DFT results

[B3LYP-D4/C-PCM with 12 explicit outer waters] [WO2F2(OH)2]³⁻ trianion in the aqueous phase, octahedral, S = 1/2: W–F bond length (avg.) = 2.121 Å, average W–O(oxo) bond length = 1.825 Å, average W–OH bond length = 2.052 Å, count of donated hydrogen bonds to outer-sphere water = 0.00, number of H-bonds accepted by the solute from the outer waters = 10